DFT results

Calculations on a two-dimensional structure of TaS2 with PET-OMat-S (machine-learned potential) yield a lowest ω_opt(Γ) (< 0 if imaginary) of 228.5 cm^-1. Calculations on TlO4Cl (F-43m) (+2.25% equibiaxial strain in (110), other strain components zero) with GGA-PBE yield a lowest ω_opt(Γ) (< 0 if imaginary) of -68.42 cm^-1, an average electronic part of the relative permittivity of 2.435 and a static refractive index n(0) averaged over directions of 1.560. When unstrained TlO4Cl (Pnma) is measured, the refractive index is 1.6541 (at 589 nm, greatest principal value). Calculations on ordered Ge0.75Si0.25 (R3m) with GGA-PBEsol yield a lowest ω_opt(Γ) (< 0 if imaginary) of 61.02 cm^-1. Calculations on AlBiSc2O6 (R3) with SevenNet-0 (machine-learned potential) yield a lowest ω_opt(Γ) (< 0 if imaginary) of 116.3 cm^-1. Calculations on In2AsSb (P-4m2) (on the lattice of In2PSb) with GGA-PBE yield a lowest ω_opt(Γ) (< 0 if imaginary) of 36.04 cm^-1. With GGA-PBEsol, we obtain for Mg6SeTe5 (Cm) a lowest ω_opt(Γ) (< 0 if imaginary) of 37.94 cm^-1. Calculations on Na2BaS2 (P-3m1) (with the lattice vectors of BaAg2S2) with GGA-PBEsol yield a lowest ω_opt(Γ) (< 0 if imaginary) of 131.1 cm^-1, an average electronic part of the relative permittivity of 4.362, a static refractive index n(0) averaged over directions of 2.088 and a birefringence Δn (n_e − n_o) of -0.069. With MACE-MPA-0 (machine-learned potential), we obtain for Lu2ScAlO6 (P4/mmm) a lowest ω_opt(Γ) (< 0 if imaginary) of -333.2 cm^-1. Calculations on AgHf2 (I4/mmm) with SevenNet-l3i5 (machine-learned potential) yield a lowest ω_opt(Γ) (< 0 if imaginary) of 92.87 cm^-1. With SevenNet-0 (machine-learned potential), we obtain for FePtNi2 (R-3m) a lowest ω_opt(Γ) (< 0 if imaginary) of 60.41 cm^-1. Calculations on PbGeZr2O6 (P4/mmm) with SevenNet-l3i5 (machine-learned potential) yield a lowest ω_opt(Γ) (< 0 if imaginary) of -230.9 cm^-1. With MACE-MPA-0 (machine-learned potential), we obtain for AgIrCo2 (Pmm2) a lowest ω_opt(Γ) (< 0 if imaginary) of 83.50 cm^-1. Calculations on Ti2Nb3N5 (C2/m) with PET-MAD-S 1.6 (machine-learned potential) yield a lowest ω_opt(Γ) (< 0 if imaginary) of 80.02 cm^-1. With PET-OMat-S (machine-learned potential), we obtain for a two-dimensional structure of MoSeTe a lowest ω_opt(Γ) (< 0 if imaginary) of 132.9 cm^-1. Calculations on Te-I ((0001)-plane biaxial strain: -1%) with PET-MAD-S 1.6+D3(BJ) (machine-learned potential) yield a lowest ω_opt(Γ) (< 0 if imaginary) of 84.99 cm^-1. Calculations on ZnHgCdSe3 (P3m1) with Stillinger-Weber (force field) yield a lowest ω_opt(Γ) (< 0 if imaginary) of 25.13 cm^-1. Calculations on WMoS2Te2 (P-6m2) (-1.6% biaxial strain in the (0001) plane) with r²SCAN+rVV10 yield a lowest ω_opt(Γ) (< 0 if imaginary) of 28.32 cm^-1. Calculations on ordered Ga0.75Al0.25N (P-43m) ((001)-plane biaxial strain: +1.6%) with RPBE yield a lowest ω_opt(Γ) (< 0 if imaginary) of 180.9 cm^-1. Calculations on Al3PAs2 (I-4m2) with GGA-PBEsol yield a lowest ω_opt(Γ) (< 0 if imaginary) of 87.95 cm^-1, an average electronic part of the relative permittivity of 9.120 and a static refractive index n(0) averaged over directions of 3.020. Calculations on ordered Mg0.375Cd0.625S0.875Se0.125 (P3m1) with MACE-MPA-0 (machine-learned potential) yield a lowest ω_opt(Γ) (< 0 if imaginary) of 20.14 cm^-1. Calculations on epsilon-InSe (P-6m2) with PBE+D3(BJ) yield a lowest ω_opt(Γ) (< 0 if imaginary) of 14.88 cm^-1. Calculations on ordered In0.5Ga0.5Se0.5Te0.5 (P-6m2) with PBE+D3(BJ) yield a lowest ω_opt(Γ) (< 0 if imaginary) of 17.65 cm^-1. With PET-OMat-S (machine-learned potential), we obtain for VTi2WO8 (C2/m) a lowest ω_opt(Γ) (< 0 if imaginary) of -166.1 cm^-1. Calculations on CuNiCl4 (Cmmm) with PET-OMat-S (machine-learned potential) (remark: doubtful: it relaxed to a cell whose proportions differ from the given one's by over 8%) yield a lowest ω_opt(Γ) (< 0 if imaginary) of 30.44 cm^-1.